Calculated properties

When an O atom (bonded to 2 In and 2 Zn; 3.14 Å from the defect) at an O vacancy (charge +2; the missing O was bonded to 2 In and 2 Zn; nearest metals Zn at 2.0 Å, Zn at 2.4 Å, In at 2.4 Å, In at 2.7 Å and Zn at 3.0 Å) in amorphous 5:1:6 indium-gallium-zinc oxide is calculated with r²SCAN (remark: not checked against measurements; a learned potential made the glass; without the cell's charged background, about 0.2 eV higher per unit of positive charge; with the core hole its sign may differ), the O 1s binding energy shift in the initial-state approximation, relative to the O mean in the pristine film is 0.46 eV and the initial-state O 1s core-level binding energy shift relative to the same atom in the defect-free structure is 0.39 eV. When the reaction [C5H6O2]H* + TiCl4 → [C5H6O2]TiCl3* + HCl at a full inhibitor layer of acetylacetone (enol) (bound by Hacac → C5H7O2* + ½ H2; 2.5 per nm²) on bare Ru(0001) (1.57 nm² cell, gas at 10 Pa) is calculated with transition-state theory on optB88-vdW//r2SCAN+rVV10 (remark: not checked against measurements; from a constrained structure, not a true saddle; the top may be a constrained point on the way into the layer; with estimated vibrations), the common logarithm of the net per-site reaction rate in s⁻¹ at 150 °C, competition from other reactions ignored is 3.4, the common logarithm of the net per-site reaction rate in s⁻¹ at 250 °C, competition from other reactions ignored is 3.2 and the common logarithm of the net per-site reaction rate in s⁻¹ at 350 °C, competition from other reactions ignored is 3.0. When the reaction MoH2(EtCp)* → MoH(EtCp)* + H* on Mo(110) is calculated with RPBE//rev-vdW-DF2 (remark: this method puts whole depositions too far uphill), the energy of reaction with all species adsorbed separately is 0.63 eV. When a Ga atom (with a share of the trapped electrons; neighbours O at 1.82, 1.85 and 2.00 Å; nearest metal Ga at 2.53 Å; 1.67 Å from the defect) at an O vacancy (charge 0; the missing O was bonded to 1 In, 2 Ga and 1 Zn; nearest metals Ga at 1.6 Å, Ga at 1.7 Å, Zn at 1.8 Å, In at 2.8 Å and Ga at 3.2 Å) in amorphous In-Ga-Zn oxide (In:Ga:Zn = 1:3:6) is calculated with LAK ΔSCF on r2SCAN geometries (remark: not checked against measurements; a learned potential made the glass), the Ga 2p XPS binding energy shift vs. the mean over Ga atoms in the defect-free film is -0.15 eV.